| Crystal | Case | Theory | Remark | Result |
|---|---|---|---|---|
| 2×1-reconstructed Si0.5Ge0.5(100) with one H on each dimer atom, modified by H-to-F replacement at 1.6 per nm² | recoil ejection of SiF from the surface, 7.872 eV recoil along the outward surface normal applied to SiF as a unit, 1 Si-Si and 2 Si-Ge surface bonds, Si 1.55 Å beneath the topmost atom, 1.22 nm² supercell, T = 0 K, single MD trajectory | r2SCAN molecular dynamics | - | magnetic moment within the SiF's atomic spheres (at 107.8 fs) 0.17 μB; magnetic moment within the SiF's atomic spheres (at 136.3 fs) 0.22 μB; magnetic moment within the SiF's atomic spheres (at 170.8 fs) 0.24 μB |
| solid Cr(C15H22)(CO)3 (C15H22 has SMILES Cc1ccc2c(c1)C(C)(C)CCCC2C) | crystallizing as discrete molecules in P212121, with Z = 4 for the primitive cell | rev-vdW-DF2 | - | density 1.393 g/cm³; shortest lattice constant 9.167 Å; middle lattice constant 10.080 Å; longest lattice constant 17.460 Å |
| homogeneous gas-phase protolytic reaction between Rh(CH2CHCH2)3 and CH3SH producing Rh(CH2CHCH2)2(CH3S) and CH3CHCH2 | - | transition-state theory with Eckart tunneling on PW6B95-D3(BJ)//ωB97X-D3(BJ) | the same calculation in ωB97M-V missed its lab check on rates | log10 of the rate constant in cm³ molecule⁻¹ s⁻¹ (100 °C, high-pressure limit) -18.0; log10 of the rate constant in cm³ molecule⁻¹ s⁻¹ (200 °C, high-pressure limit) -17.5; log10 of the rate constant in cm³ molecule⁻¹ s⁻¹ (300 °C, high-pressure limit) -17.1; log10 of the rate constant in cm³ molecule⁻¹ s⁻¹ (400 °C, high-pressure limit) -16.8 |
| Mo(PF3)6 adsorbed on (112)-oriented, Si-terminated tetragonal MoSi2 after prior adsorption of 19.4 Mo atoms/nm² | surface cell area 1.65 nm² | rev-vdW-DF2 | this method missed its lab check on clean surfaces | adsorption energy (negative if bound) -0.76 eV |